compound  system  method  remark  result
the reaction C2H6* → C2H5* + H* on Si-terminated MnP-type RhSi(011) (axes b < a < c)  -  harmonic transition-state theory on RPBE//rev-vdW-DF2  the reactant is unbound in this method, so this means little  log10 of the forward rate constant in s⁻¹ at 200 °C -1.7; log10 of the forward rate constant in s⁻¹ at 300 °C 0.6; log10 of the forward rate constant in s⁻¹ at 400 °C 2.2
SiCl₂(a) → SiCl(a) + Cl(a) on the Rh(211) facet  -  harmonic transition-state theory on rev-vdW-DF2  this method missed its lab check on barriers  log10 of the forward rate constant in s⁻¹ at 200 °C 12.2; log10 of the forward rate constant in s⁻¹ at 300 °C 12.2; log10 of the forward rate constant in s⁻¹ at 400 °C 12.3; log10 k_b (s⁻¹ per site, unit coverages) at 300 °C 1.8; log10 of the probability of reaction per surface impingement from the gas at 300 °C 0.0
splitting of chemisorbed SiBr₄ into adsorbed SiBr₃ and a bromine adatom on Si-terminated C54-type TiSi₂(111)  -  harmonic transition-state theory on r2SCAN+rVV10//rev-vdW-DF2  the same calculation in rev-vdW-DF2 missed its lab check on barriers  log10 of the forward rate constant in s⁻¹ at 200 °C 7.5; log10 of the forward rate constant in s⁻¹ at 300 °C 8.4; log10 of the forward rate constant in s⁻¹ at 400 °C 9.1; log10 k_b (s⁻¹ per site, unit coverages) at 300 °C -0.5; log10 of the probability of reaction per surface impingement from the gas at 300 °C -4.3
the reaction SiCl3I* → SiCl2I* + Cl* on Si-terminated TiSi(210) (axes b < c < a)  -  harmonic transition-state theory on optB88-vdW//rev-vdW-DF2  the same calculation in rev-vdW-DF2 missed its lab check on barriers; DFT didn't follow the whole path  log10 of the forward rate constant in s⁻¹ at 200 °C 9.8; log10 of the forward rate constant in s⁻¹ at 300 °C 10.3; log10 of the forward rate constant in s⁻¹ at 400 °C 10.6; log10 k_b (s⁻¹ per site, unit coverages) at 300 °C -5.7; log10 of the probability of reaction per surface impingement from the gas at 300 °C 0.0
SiCl₂(a) → SiCl(a) + Cl(a) on the Mo(111) facet  -  harmonic transition-state theory on rev-vdW-DF2  this method missed its lab check on barriers; further bonds break past the saddle  log10 of the forward rate constant in s⁻¹ at 200 °C 12.1; log10 of the forward rate constant in s⁻¹ at 300 °C 12.2; log10 of the forward rate constant in s⁻¹ at 400 °C 12.3; log10 k_b (s⁻¹ per site, unit coverages) at 300 °C 0.7; log10 of the probability of reaction per surface impingement from the gas at 300 °C 0.0
Al(N(CH₃)₂)3F → Al(N(CH₃)₂)3 + F (all species adsorbed, Al₃Ti(110), Al termination)  -  harmonic transition-state theory on rev-vdW-DF2  this method missed its lab check on barriers  log10 of the forward rate constant in s⁻¹ at 200 °C 8.1; log10 of the forward rate constant in s⁻¹ at 300 °C 9.1; log10 of the forward rate constant in s⁻¹ at 400 °C 9.8; log10 k_b (s⁻¹ per site, unit coverages) at 300 °C 7.9
decomposition of chemisorbed or physisorbed CH₄ to surface-bound CH₃ and H on Ni/Si-terminated NiSi(111)  -  harmonic transition-state theory on r2SCAN+rVV10//rev-vdW-DF2  the same calculation in rev-vdW-DF2 missed its lab check on barriers  log10 of the forward rate constant in s⁻¹ at 200 °C 0.2; log10 of the forward rate constant in s⁻¹ at 300 °C 1.9; log10 of the forward rate constant in s⁻¹ at 400 °C 3.2; log10 k_b (s⁻¹ per site, unit coverages) at 300 °C -6.2; log10 of the probability of reaction per surface impingement from the gas at 300 °C -9.3
the reaction CCCC* → 2 C2* on Al/Ni-terminated NiAl(110)  -  harmonic transition-state theory on RPBE//rev-vdW-DF2  -  log10 of the forward rate constant in s⁻¹ at 200 °C 4.2; log10 of the forward rate constant in s⁻¹ at 300 °C 5.7; log10 of the forward rate constant in s⁻¹ at 400 °C 6.7; log10 k_b (s⁻¹ per site, unit coverages) at 300 °C 1.5
the reaction cyclo[CCCH(O)CHCHCH]* → CHCHCHCCCHO* on Ru(10-11)  -  harmonic transition-state theory on optB88-vdW//rev-vdW-DF2  the same calculation in rev-vdW-DF2 missed its lab check on barriers  log10 of the forward rate constant in s⁻¹ at 200 °C 5.8; log10 of the forward rate constant in s⁻¹ at 300 °C 7.2; log10 of the forward rate constant in s⁻¹ at 400 °C 8.2; log10 of the reverse rate coefficient in s⁻¹ at 300 °C -0.3
loss of one Cl atom from adsorbed SiHCl₃ to the surface, forming SiHCl₂* and Cl*, on Si-terminated NbSi₂(101̄2)  -  harmonic transition-state theory on RPBE//rev-vdW-DF2  the path may rise further; only an estimate, as no saddle converged; the reactant is unbound in this method, so this means little  log10 of the forward rate constant in s⁻¹ at 200 °C 9.3; log10 of the forward rate constant in s⁻¹ at 300 °C 9.7; log10 of the forward rate constant in s⁻¹ at 400 °C 10.1
reaction TiCl* + H* → Ti* + HCl* on Al-terminated γ-TiAl(110)  -  harmonic transition-state theory on rev-vdW-DF2  this method missed its lab check on barriers  lg(k_f/s⁻¹) at 200 °C, site-normalised, unit coverages -13.3; lg(k_f/s⁻¹) at 300 °C, site-normalised, unit coverages -8.6; lg(k_f/s⁻¹) at 400 °C, site-normalised, unit coverages -5.3; log10 k_b (s⁻¹ per site, unit coverages) at 300 °C 12.6
the reaction N2H4* → NH2NH* + H* on Ni(111)  -  harmonic transition-state theory on r2SCAN+rVV10//rev-vdW-DF2  the same calculation in rev-vdW-DF2 missed its lab check on barriers  log10 of the forward rate constant in s⁻¹ at 200 °C 5.1; log10 of the forward rate constant in s⁻¹ at 300 °C 6.6; log10 of the forward rate constant in s⁻¹ at 400 °C 7.6; log10 k_b (s⁻¹ per site, unit coverages) at 300 °C 0.5; log10 of the probability of reaction per surface impingement from the gas at 300 °C 0.0
decomposition of chemisorbed or physisorbed Ti(NH₃)I₃ to surface-bound Ti(NH₃)I₂ and I on N/Ti-terminated TiN(100)  -  harmonic transition-state theory on optB88-vdW//rev-vdW-DF2  the same calculation in rev-vdW-DF2 missed its lab check on barriers  log10 of the forward rate constant in s⁻¹ at 200 °C 7.3; log10 of the forward rate constant in s⁻¹ at 300 °C 8.4; log10 of the forward rate constant in s⁻¹ at 400 °C 9.1; log10 k_b (s⁻¹ per site, unit coverages) at 300 °C 12.3
MoO(NH)* → Mo(OH)N* on the Mo/N-terminated β-Mo₂N(001) surface  -  harmonic transition-state theory on optB88-vdW//rev-vdW-DF2  the same calculation in rev-vdW-DF2 missed its lab check on barriers  log10 of the forward rate constant in s⁻¹ at 200 °C -15.6; log10 of the forward rate constant in s⁻¹ at 300 °C -10.6; log10 of the forward rate constant in s⁻¹ at 400 °C -7.0; log10 of the reverse rate coefficient in s⁻¹ at 300 °C -4.0
reaction Mo((CH3)3CN)2(N(CH3)2)2* → Mo((CH3)3CN)2(N(CH3)2)* + N(CH3)2* on Si-terminated hexagonal MoSi2(10-11)  -  harmonic transition-state theory on optB88-vdW//rev-vdW-DF2  the same calculation in rev-vdW-DF2 missed its lab check on barriers  log10 of the forward rate constant in s⁻¹ at 200 °C 12.4; log10 of the forward rate constant in s⁻¹ at 300 °C 12.5; log10 of the forward rate constant in s⁻¹ at 400 °C 12.6; log10 k_b (s⁻¹ per site, unit coverages) at 300 °C -2.5; log10 of the probability of reaction per surface impingement from the gas at 300 °C 0.0
decomposition of chemisorbed or physisorbed AlHI₂ to surface-bound AlI₂ and H on Al/Sc-terminated Al₃Sc(111)  -  harmonic transition-state theory on r2SCAN+rVV10//rev-vdW-DF2  the same calculation in rev-vdW-DF2 missed its lab check on barriers  log10 of the forward rate constant in s⁻¹ at 200 °C 10.7; log10 of the forward rate constant in s⁻¹ at 300 °C 11.1; log10 of the forward rate constant in s⁻¹ at 400 °C 11.4; log10 k_b (s⁻¹ per site, unit coverages) at 300 °C 9.3; log10 of the probability of reaction per surface impingement from the gas at 300 °C 0.0
reaction Ru(chd)(CO)3* → Ru(chd)(CO)2* + CO* on Ru/Si-terminated CsCl-type RuSi(110) precovered with 12.9 Si per nm²  1.7 nm² cell, chd: 1,3-cyclohexadiene  harmonic transition-state theory on r2SCAN+rVV10//rev-vdW-DF2  the same calculation in rev-vdW-DF2 missed its lab check on clean surfaces' barriers; may be too fast, as any rise to the separated fragments isn't counted  log10 of the forward rate constant in s⁻¹ at 200 °C 2.5; log10 of the forward rate constant in s⁻¹ at 300 °C 4.0; log10 of the forward rate constant in s⁻¹ at 400 °C 5.0; log10 of the probability of reaction per surface impingement from the gas at 300 °C -7.2
loss of one Cl atom from adsorbed AlH(CH₃)₂Cl to the surface, forming AlH(CH₃)₂* and Cl*, on Al-terminated CuAl₂(001) (θ phase)  -  harmonic transition-state theory on optB88-vdW//rev-vdW-DF2  the same calculation in rev-vdW-DF2 missed its lab check on barriers; an adsorbate has partly split  log10 of the forward rate constant in s⁻¹ at 200 °C 9.7; log10 of the forward rate constant in s⁻¹ at 300 °C 10.2; log10 of the forward rate constant in s⁻¹ at 400 °C 10.6
the reaction CH3CCH* → CH3CC* + H* on Co(0001)  -  harmonic transition-state theory on optB88-vdW//rev-vdW-DF2  the same calculation in rev-vdW-DF2 missed its lab check on barriers  log10 of the forward rate constant in s⁻¹ at 200 °C 4.8; log10 of the forward rate constant in s⁻¹ at 300 °C 6.3; log10 of the forward rate constant in s⁻¹ at 400 °C 7.4; log10 k_b (s⁻¹ per site, unit coverages) at 300 °C 7.6; log10 of the probability of reaction per surface impingement from the gas at 300 °C 0.0
the reaction CH2CCHCCH* → CHCCHCCH* + H* on Al-terminated RuAl(100)  -  harmonic transition-state theory on rev-vdW-DF2  this method missed its lab check on barriers  log10 of the forward rate constant in s⁻¹ at 200 °C 3.3; log10 of the forward rate constant in s⁻¹ at 300 °C 5.0; log10 of the forward rate constant in s⁻¹ at 400 °C 6.2; log10 k_b (s⁻¹ per site, unit coverages) at 300 °C 5.2; log10 of the probability of reaction per surface impingement from the gas at 300 °C 0.0
conversion of adsorbed MoCl₅ and adsorbed SiCl₃ into adsorbed MoCl₄ and adsorbed SiCl₄ on Si-terminated Mo₃Si(110)  -  harmonic transition-state theory on optB88-vdW//rev-vdW-DF2  the same calculation in rev-vdW-DF2 missed its lab check on barriers  lg(k_f/s⁻¹) at 200 °C, site-normalised, unit coverages 5.9; lg(k_f/s⁻¹) at 300 °C, site-normalised, unit coverages 7.1; lg(k_f/s⁻¹) at 400 °C, site-normalised, unit coverages 7.9
(CH₃)₂NNH₂* → CH₃N(CH₂)NH₂* + H* on Ir(111) precovered with 11.6 F/nm²  1.03 nm² surface supercell  harmonic transition-state theory on rev-vdW-DF2  this method missed its lab check on clean surfaces' barriers; may be too fast, as any rise to the separated fragments isn't counted  log10 of the forward rate constant in s⁻¹ at 200 °C 10.0; log10 of the forward rate constant in s⁻¹ at 300 °C 10.5; log10 of the forward rate constant in s⁻¹ at 400 °C 10.9
loss of one H atom from adsorbed CH₂NH₂ to the surface, forming CHNH₂* and H*, on Al-terminated Al₃Ta(110)  -  harmonic transition-state theory on optB88-vdW//rev-vdW-DF2  the same calculation in rev-vdW-DF2 missed its lab check on barriers  log10 of the forward rate constant in s⁻¹ at 200 °C -2.6; log10 of the forward rate constant in s⁻¹ at 300 °C 0.1; log10 of the forward rate constant in s⁻¹ at 400 °C 2.0; log10 k_b (s⁻¹ per site, unit coverages) at 300 °C 8.5
the reaction SiClN(C(CH3)(NCH(CH3)2))(CH(CH3)2)* → SiN(C(CH3)(NCH(CH3)2))(CH(CH3)2)* + Cl* on Si-terminated CoSi2(111)  -  harmonic transition-state theory on r2SCAN+rVV10//rev-vdW-DF2  the same calculation in rev-vdW-DF2 missed its lab check on barriers; the saddle is mainly another motion than the bond's breaking  log10 of the forward rate constant in s⁻¹ at 200 °C 3.2; log10 of the forward rate constant in s⁻¹ at 300 °C 4.9; log10 of the forward rate constant in s⁻¹ at 400 °C 6.0; log10 k_b (s⁻¹ per site, unit coverages) at 300 °C 1.0
dissociation step cyclo[C(CH₃)(SiCl₂)CHCHCHCH]_ads → CpMe_ads + SiCl₂_ads on the PtSi(011) slab terminated by Si (bulk cell axes b < a < c)  -  harmonic transition-state theory on r2SCAN+rVV10//rev-vdW-DF2  the same calculation in rev-vdW-DF2 missed its lab check on barriers; a much lower path may exist  log10 of the forward rate constant in s⁻¹ at 200 °C -3.6; log10 of the forward rate constant in s⁻¹ at 300 °C -0.4; log10 of the forward rate constant in s⁻¹ at 400 °C 1.8; log10 k_b (s⁻¹ per site, unit coverages) at 300 °C 2.3
reaction AlH(Cp)* → Al(Cp)* + H* on Al/Ir-terminated IrAl(110)  -  harmonic transition-state theory on r2SCAN+rVV10//rev-vdW-DF2  the same calculation in rev-vdW-DF2 missed its lab check on barriers; DFT didn't follow the whole path  log10 of the forward rate constant in s⁻¹ at 200 °C 6.0; log10 of the forward rate constant in s⁻¹ at 300 °C 7.3; log10 of the forward rate constant in s⁻¹ at 400 °C 8.1; log10 k_b (s⁻¹ per site, unit coverages) at 300 °C 2.0
CH₃CHO* -> CH₃CO* + H* on δ-Ni₂Si(100) with Ni termination, in the b < a < c setting  -  harmonic transition-state theory on r2SCAN+rVV10//rev-vdW-DF2  the same calculation in rev-vdW-DF2 missed its lab check on barriers  log10 of the forward rate constant in s⁻¹ at 200 °C 12.8; log10 of the forward rate constant in s⁻¹ at 300 °C 12.7; log10 of the forward rate constant in s⁻¹ at 400 °C 12.7; log10 k_b (s⁻¹ per site, unit coverages) at 300 °C 9.2; log10 of the probability of reaction per surface impingement from the gas at 300 °C 0.0
the reaction O2* → 2 O* on Pt(111)  -  harmonic transition-state theory on r2SCAN+rVV10//rev-vdW-DF2  the same calculation in rev-vdW-DF2 missed its lab check on barriers; may include the slab's own magnetism  log10 of the forward rate constant in s⁻¹ at 200 °C 9.6; log10 of the forward rate constant in s⁻¹ at 300 °C 10.2; log10 of the forward rate constant in s⁻¹ at 400 °C 10.7; log10 k_b (s⁻¹ per site, unit coverages) at 300 °C -7.8; log10 of the probability of reaction per surface impingement from the gas at 300 °C 0.0
loss of one H atom from adsorbed SiH₂N(CH₃)₂ to the surface, forming SiHN(CH₃)₂* and H*, on Si-terminated Mo₅Si₃(110)  -  harmonic transition-state theory on r2SCAN+rVV10//rev-vdW-DF2  the same calculation in rev-vdW-DF2 missed its lab check on barriers; the barrier may be too low, as DFT didn't follow the whole path  log10 of the forward rate constant in s⁻¹ at 200 °C 6.4; log10 of the forward rate constant in s⁻¹ at 300 °C 7.6; log10 of the forward rate constant in s⁻¹ at 400 °C 8.4; log10 k_b (s⁻¹ per site, unit coverages) at 300 °C 5.2
Cu–ligand bond scission in Cu(CH₃C(O)CHC(CH₂)O)(acac)* yielding Cu(acac)* + CH₃C(O)CHC(CH₂)O* on Cu(111)  acac: acetylacetonate  harmonic transition-state theory on optB88-vdW//rev-vdW-DF2  the same calculation in rev-vdW-DF2 missed its lab check on barriers  log10 of the forward rate constant in s⁻¹ at 200 °C 7.0; log10 of the forward rate constant in s⁻¹ at 300 °C 7.9; log10 of the forward rate constant in s⁻¹ at 400 °C 8.5; log10 k_b (s⁻¹ per site, unit coverages) at 300 °C 10.9
WHCl₄* + H* → WCl₄* + H₂* on W(110)  -  harmonic transition-state theory on RPBE//rev-vdW-DF2  only an estimate, as no saddle converged  lg(k_f/s⁻¹) at 200 °C, site-normalised, unit coverages -0.9; lg(k_f/s⁻¹) at 300 °C, site-normalised, unit coverages 1.8; lg(k_f/s⁻¹) at 400 °C, site-normalised, unit coverages 3.7; log10 k_b (s⁻¹ per site, unit coverages) at 300 °C 9.5
reaction Ir(Me-amd)(CO)* → Ir(Me-amd)* + CO* on Si-terminated IrSi(011) (axes b < a < c)  Me-amd: N,N'-dimethylacetamidinate  harmonic transition-state theory on optB88-vdW//rev-vdW-DF2  the same calculation in rev-vdW-DF2 missed its lab check on barriers  log10 of the forward rate constant in s⁻¹ at 200 °C 0.2; log10 of the forward rate constant in s⁻¹ at 300 °C 2.4; log10 of the forward rate constant in s⁻¹ at 400 °C 3.9; log10 k_b (s⁻¹ per site, unit coverages) at 300 °C 8.2